Simulation summary

zinc-doped GaAlAs2 (P-4m2) containing 6.8×10²⁰ cm⁻³ of substitutional Zn_Al (6.25% of that sublattice) (ordered alloy, periodically repeated neutral dopants, lattice constants fixed at the undoped r2SCAN values, no SOC) was studied in LAK on r2SCAN geometries (remark: not checked against measurements), where its ΔE_VBM (doped minus undoped, host cores aligned) equals 0.106 eV, its retained spectral weight at the valence band maximum (VBM) equals 95 %, its Zn character of the VBM equals 2.6 %, its ΔE_CBM (doped minus undoped, host cores aligned) equals 0.041 eV, its spectral weight retained by the conduction band edge equals 98 % and its projection of the CBM state onto Zn equals 0.2 %. F on O's site next to Ti on Hf's site in HfZrO4 [Pc] (polar orthorhombic phase, Hf and Zr in alternate (001) planes, charge +2, spin 1/2, on the O site with 1 Hf and 2 Zr at a mean 2.11 Å, about C1 symmetry, nucleus: Zr with 7 O at 2.02 to 2.36 Å, 2.36 Å from the atom with the most spin) was studied in HSE06 (remark: hardly checked against measurements for such a metal; the isotropic part lacks core polarization), where its ⁹¹Zr anisotropic hyperfine coupling constant b (A∥ = a + 2b) equals -0.62 MHz. Within LC-ωPBE-D3(BJ)/SMD//B3LYP-D4, the aqueous cleavage of the Sn-O bond of Sn(OH)3-OGa(OH)2(H2O) (a cluster model of an oxide of In, Ga, Zn or Sn, such as IGZO or ITO) by HF2⁻ (3 further explicit waters, etchant at 1 mol/L, a path on which the metal first binds the new group) (remark: this method missed its lab check; includes the metal's uptake of water; the metal may hold too few waters; forms with a further bridge, which can be much lower, were left out) is found to have a free energy of TS1 (Sn–F formation with H transfer) relative to the isolated reactants at 25 °C of -25.7 kJ/mol and a G_rel(TS2) at 25 °C (Sn–O bond rupture, isolated reactants = 0) of -43.7 kJ/mol. K on Sn's site in Zn2SnO4 [P4122] (in the growth that favours it most, with chemical potentials relative to the elements of -2.36 eV for K and -3.41 eV for Sn) was studied in r2SCAN with HSE06 band edges + a polaron self-interaction correction (remark: not converged with the cell's size; not checked against measurements), where its energy of formation for net charge -2 with the electron chemical potential at the VBM equals 9.70 eV. aqueous PAA/HF oxidation of the edge Si(OH)F-Si bond on an H-terminated Si10 cage representing Si(100) (3 additional explicit water molecules, 1 M preassociated etchant, stepwise oxidation) was studied in r2SCAN-D4/SMD//B3LYP-D4 (remark: this method missed its lab check; in ωB97M-V/SMD it lies below a neighboring minimum, so is no barrier from that side), where its free energy of TS1 (Si–O formation with H transfer) relative to the isolated reactants at 25 °C equals 36.6 kJ/mol and its G(TS2) − G(separated reactants) for H transfer at 25 °C equals 29.2 kJ/mol. The (Ge_Al–Cl_O) defect complex in corundum (alumina) (charge +1, spin 1/2, about C1 symmetry, nucleus: Cl with 3 Al at 2.12 to 2.25 Å and 1 Ge at 2.38 Å, part of the defect, 2.38 Å from the atom with the most spin) was studied in PBEsol on HSE06 geometries (remark: this charge is never the stable one), where its ³⁵Cl NQCC equals 13.2 MHz and its spin-up minus spin-down electron count in the atom's Voronoi cell equals 0.068 electrons. Within optB88-vdW//rev-vdW-DF2, SiH3Cl* on CsCl-structured RuSi(110), Ru/Si-terminated, precovered with 13.4 O nm⁻² (simulation cell of 0.97 nm² in the surface plane) (remark: the same calculation in rev-vdW-DF2 missed its lab check on clean surfaces; the surface itself rearranges; the layer rearranges into a lower form than its reference; it may split as it lands; an adsorbed state may be short-lived; the layer has a lower arrangement that the search missed; may include a further rebuilding of the surface; it binds differently on the clean surface) is found to have a change in adsorption energy relative to the clean surface (positive = weaker binding) of 1.06 eV. the product complex of the gas-phase ligand exchange Co(acac)2 + AlH(CH3)2 → CoH(acac) + Al(acac)(CH3)2 (quartet; acac: acetylacetonate) was studied in ωB97X-D3(BJ), where its interatomic distance R(Co-O) for the bond cleaved during the reaction equals 2.13 Å, its bond order (Mayer) of the Co–O bond broken on going from reactants to products equals 0.20, its interatomic distance R(Al-H) for the bond cleaved during the reaction equals 4.45 Å, its bond order (Mayer) of the Al–H bond broken on going from reactants to products equals 0.00, its Co–H distance (bond formed in the reaction) equals 1.59 Å and its bond order (Mayer) of the Co–H bond formed on going from reactants to products equals 0.99. The etch step (*N)2(*NH)Ge(NH2) + HCl(g) → (*N)2(*NH)GeCl + NH3(g) (HCl replacing NH2; Ge in place of the reacting Si atom) on NH2/NH-terminated β-Si3N4(0001) (6.0 NH2/nm², 6.0 NH/nm²) (periodic slab with a lateral area of 1.50 nm²) was studied in HSE06-D3(BJ)//r2SCAN+rVV10 (remark: not checked against measurements; a proton is already shared or passed in the adsorbed state), where its reactant adsorption energy (negative if bound) equals -1.11 eV. Within ωB97M-V/C-PCM//B3LYP-D4, Si(OH)F2–OSiH3 + H2O (aqueous Si–O cleavage, SiO2 cluster model) (+4 explicit H2O, pure H2O, associative) (remark: this method missed its lab check; in ωB97M-V/SMD it lies below a neighboring minimum, so is no barrier from that side) is found to have a ΔG(isolated reactants → Si–O cleavage TS4) at 25 °C of 44.5 kJ/mol. magnesium fluoride [P42/mnm] (rutile structure, uniaxial tensile stress along [100]) was studied in r2SCAN, where its ε_trans (⊥ load, ⊥ [010]) at ε_axial = +15% equals -1.7 %, its ε_trans (⊥ load, ⊥ [010]) at ε_axial = +17.5% equals -1.9 %, its ε_trans (⊥ load, ⊥ [010]) at ε_axial = +20% equals -2.1 %, its ε_trans (⊥ load, ⊥ [010]) at ε_axial = +22.5% equals -2.4 %, its ε_trans (⊥ load, ⊥ [010]) at ε_axial = +25% equals -2.6 % and its ε_trans (⊥ load, ⊥ [010]) at ε_axial = +27.5% equals -2.8 %. Within LAK on r2SCAN geometries, an In atom (bonded to 6 O; 3.15 Å from the defect) at interstitial H (charge -1; as H on metal; nearest metals In at 1.8 Å, In at 1.9 Å, Zn at 2.7 Å, Zn at 3.0 Å and In at 3.2 Å) in a-In–Ga–Zn–O with cation ratio In:Ga:Zn = 2:1:1 (remark: such values missed their lab check, which had only other elements; a learned potential made the glass; usually not the lowest form at this charge) is found to have a ¹¹⁵In C_Q of -165 MHz. Within HISS + transition-state theory with a kT/h prefactor, an In DB (neighbors: 2 P, 1 O) near the HfO2/InP(001) interface (In-terminated InP) (0.9 Å into the InP from interface 2, the lower cation-terminated (001) face of InP against HfO2, total charge 0, reaction: In-H → bare In + H in a nearby bond) (remark: one path at one site in one model; the atom ends bonded to another, not bare; the bonds that change differ from those named; the products have a lower arrangement; not checked against measurements) is found to have a log10 of the backward rate constant in s⁻¹, including ZPE correction, at 125 °C of 2.6 and a log10 of the backward rate constant in s⁻¹, including ZPE correction, at 400 °C of 7.1. Within PBE0-D3(BJ)/SMD//B3LYP-D4, the aqueous conversion of CH3C(O)OOH + SiF3(Si(GeH3)2(SiH3)) into CH3COOH + SiF3(OSi(GeH3)2(SiH3)) (purely implicit solvation in pure water, undissociated molecules at 1 M) (remark: checked against only a few measurements) is found to have a free-energy change ΔG from reactants to products at 25 °C of -477.7 kJ/mol. Within LDA + Kubo-Greenwood on PBEsol geometries, Ni45Al30O25 in the amorphous state (melt-quenched, ferromagnetic initial moments, static lattice, two-current model) (remark: the same calculation in PBEsol missed its lab check on glasses; spin mixing could raise it; its elements have begun to separate, so it may depend on the cell's size; a learned potential made the glass) is found to have a ρ(T → 0) of 227 μΩ·cm. the third intermediate in the aqueous oxidation of the In-P bond of In(OH)2(H2O)-PH2 (a cluster model of InP) by H2O2 (1 further explicit water, etchant at 1 mol/L, multistep oxidation; at this point: with the bond whole and a new group other than water on the metal after the oxidant has split) was studied in ωB97M-V/SMD//B3LYP-D4, where its Wiberg bond order between the central In and the leaving P equals 0.57, its net atomic charge of the indium centre from intrinsic atomic orbitals equals 1.44 e and its IAO-derived partial atomic charge on the P being displaced equals 0.76 e.